Simulation summary

Crystal  Space group  Case  Theory  Remark  Result
TaV2SbO10  P21/c  H_i  the study of a defect (r²SCAN+rVV10, against HSE06's band edges)  -  formation energy of H_i⁺ at the VBM relative to H2 gas -2.92 eV
CsCaPO4  R3  -  r²SCAN+rVV10  -  mass per unit volume 3.03 g/cm^3; energy above the convex hull of competing phases 79 meV/atom; E_coh 5.39 eV/atom
NiHg  Pm-3m  (2 1 0) slab, another termination, nonmagnetic calculation  DFT (PBE)  perhaps lowered by a distortion  surface energy per unit area 0.8 J/m^2
TiN/HfO2 (1.8 nm)/SiO2 (0.7 nm) stack with 2 Al in the cap plane, 3 vacancies in the oxygen plane and 4 vacancies in the contact plane  -  -  Ours   (LDA)  -  threshold voltage 0.793 V; log₁₀ of the leakage current density through the gate stack -7.85 A/cm²; Φm,eff 5.00 eV; interfacial separation energy 8.18 J/m^2
CaNi4Ga2  P42/mnm  compare: mixture  RPBE  -  V_RPBE 14.99 Å³/atom; RPBE enthalpy of formation ΔHf at 0 K -0.336 eV/atom
GaP, doped with 10^17.35 cm⁻³ Mg, grown at 1000 °C with anion share 0.75  -  -  Ours   (r²SCAN)  -  log10 p (cm^-3) 17.31; thermal ionisation energy of the acceptor 0.0392 eV; supersaturation of the dopant -0.843 eV
Cs2PbBr4  I4/mmm  -  DD-r²SCANH with spin-orbit coupling  -  bandgap difference (lowest direct − fundamental, DD-r2SCANH) 0.00 eV
LaThNi4  F-43m  -  DFT (r2SCAN)  -  mass per unit volume 10.39 g/cm^3; energy above the convex hull of competing phases 75 meV/atom; E_coh 5.02 eV/atom; DOS(EF) 0.52 per eV per atom